Simulation summary

sodium lithium chromium oxide (NaLiCrO4) (space group I212121, no. 24)
functional: r2SCAN
volume: 12 Å³ per atom

nickel chromium technetium oxide (NiCr2TcO6) (space group R3, no. 146)
functional: r²SCAN+U
volume: 10 Å³ per atom

AlSi2O5(OH) (space group P1, no. 1)
functional: r²SCAN+D4
volume: 12 Å³ per atom

nickel chromium chloride (Ni4CrCl10) (space group C2/m, no. 12)
functional: r²SCAN+U+rVV10
volume: 20 Å³ per atom

BaFeTeO6 (space group P312, no. 149)
functional: r²SCAN+U
volume: 15 Å³ per atom

FeSnO2F2 (space group I41md, no. 109)
functional: r²SCAN+U
volume: 12 Å³ per atom

Na3O(NO2) (space group Amm2)
functional: r2SCAN
volume: 13 Å³ per atom

sodium magnesium indium sulfide (Na2MgIn2S5) (space group R3m, no. 160)
functional: r²SCAN+rVV10
volume: 20 Å³ per atom